Simulation summary

crystal & space group & case & theory & remark & result \\
\hline
SrMgPdSi₂ & I4̄m2 & - & r2SCAN & - & computed band-gap energy 0.00 eV \\
In₃Al₂AsSb₄ & R3m & (0001)-plane biaxial strain: -0.5% & r2SCAN & without LO-TO splitting & highest Γ-point phonon frequency 352 cm^-1 \\